[hybrid DFT (HSE06)] AlB2 (P6/mmm): density of states within about 0.4 eV of the Fermi level = 0.105 states/eV per atom
[HISS] Nb5W3 (R32): density of states within about 0.4 eV of the Fermi level = 0.692 states/eV per atom, highest zone-centre vibration of the computed cell = 259.1 cm⁻¹, energy of mixing from W and Nb in the Pm-3n structure = 57.23 meV/atom
[optB88-vdW] WNbS2Se2 (P-6m2): lowest optical phonon at the zone centre (negative if imaginary) = 29.89 cm⁻¹
[hybrid DFT (HSE06)] BaHfP2O8 (P-3m1), +0.75% biaxial strain in the (0001) plane: theoretical smallest direct gap = 6.246 eV
[rVV10] HgNO2 (P21/c), at 6 GPa (remark: without LO-TO splitting): highest zone-center phonon = 1362 cm⁻¹
[PET-MAD-S 1.6 (machine-learned potential)] Ba2N2Br (C2/c): lowest optical phonon at the zone centre (negative if imaginary) = 64.78 cm⁻¹
[hybrid DFT (HSE06)] InGa6P5As2 (R3m), -0.75% uniaxial strain along [11-20]: theoretical smallest direct gap = 1.268 eV, energy relative to the unstrained cell = 0.505 meV/atom, uniaxial stress, positive in tension = -0.993 GPa
[HSE03] TiTa2Ge6 (C222): volume = 15.9 Å³ per atom
[MS-PBEl] In3Al3PAs5 (P3m1): theoretical band gap = 0.92 eV
[DFT-PBEsol] CdHg5S4Te2 (P3m1), +1% uniaxial strain along [11-20]: theoretical band gap = 0.00 eV
[DFT (r2SCAN)] L12 ScIr3: lowest optical phonon at the zone centre (negative if imaginary) = 122.5 cm⁻¹
[DFT-PBEsol] Y2SnSe4 (C2/m): hole mass (harmonic mean over directions) = 0.645 m_e, shear modulus (Hill average) = 20.81 GPa, Young's modulus (Hill average) = 53.94 GPa, Poisson's ratio (Hill average) = 0.296, longitudinal speed of sound in a polycrystal = 3.768 km/s
[DFT (LDA)] AuInSn2 (P4/mmm) (remark: doubtful): density of states within about 0.2 eV of the Fermi level = 0.446 states/eV per atom, mean Fermi velocity = 8.063 10⁵ m/s
[optB88-vdW] VTa3Nb2C6 (P3m1), on the lattice of HfTa3Nb2C6: density of states within about 0.4 eV of the Fermi level = 0.412 states/eV per atom
[PET-OMAD-S (machine-learned potential)] Sc3AuIn2Al3 (P-62m) (remark: without LO-TO splitting): highest zone-center phonon = 317 cm⁻¹
[HISS+SOC] BaSr2Ca3Mg6 (C2/m): theoretical band gap = 0.00 eV